Ti2IrGa3 (space group P63/mmc) by r²SCAN => K0 142 GPa
Tl2HgSnSe4 (space group #121) by r2SCAN+rVV10 => K0 31 GPa